Computed values

compound, symmetry, theory, result
calcium rhodium germanide (CaRh2Ge2), P4/nmm, PET-OMat-S (machine-learned potential), shear modulus (Hill average) 35.31 GPa; Young's modulus (Hill average) 95.97 GPa; elastic constant C11 155.3 GPa; elastic constant C12 78.67 GPa; elastic constant C13 98.88 GPa; elastic constant C33 160.2 GPa
Mn5FeGeGa, Amm2, SevenNet-0 (machine-learned potential), shear modulus (Hill average) 31.89 GPa; Young's modulus (Hill average) 87.43 GPa; highest zone-centre vibration of the computed cell 250.4 cm⁻¹; Poisson's ratio (Hill average) 0.371; longitudinal speed of sound in a polycrystal 4.343 km/s; transverse speed of sound in a polycrystal 1.970 km/s
cesium magnesium iron hydride (Cs2MgFeH6), P-3m1, PBEsol, shear modulus (Hill average) 12.40 GPa; Young's modulus (Hill average) 31.17 GPa; elastic constant C11 34.53 GPa; elastic constant C12 14.92 GPa; elastic constant C13 -0.68 GPa; elastic constant C33 108.2 GPa
Ba-La-Sr-Zn compound BaLaSr2Zn, Cmcm, SevenNet-l3i5 (machine-learned potential), shear modulus (Hill average) 9.78 GPa; Young's modulus (Hill average) 24.93 GPa; highest zone-centre vibration of the computed cell 115.9 cm⁻¹; energy of mixing from Ba2Sr2Zn and La2Sr2Zn in the I4/mmm structure 32.37 meV/atom; Poisson's ratio (Hill average) 0.274; longitudinal speed of sound in a polycrystal 2.814 km/s